Calculated properties

According to DFT-PBEsol, Co1 O2 Zn1 [P3m1, no. 156] (P3m1 order with 50% unlike pairs) has a largest spin moment on one atom of 2.442 μB.

At the MACE-MPA-0 (machine-learned potential) level, Ga2 La1 O6 Y1 [P4/mmm, no. 123] (remark: without LO-TO splitting) shows a highest zone-center phonon frequency of 717 cm-1.